| formula | space group | method | result |
|---|---|---|---|
| trigonal BaAg2SnSb2 | P-3m1 | r²SCAN+rVV10 | ε_2 at 3 eV excluding the intraband (Drude) term 14; ε_2 at 5 eV excluding the intraband (Drude) term 5.3 |
| KNiBr4 | P-1 | hybrid DFT (HSE06) | computed band gap E_g 0.24 eV |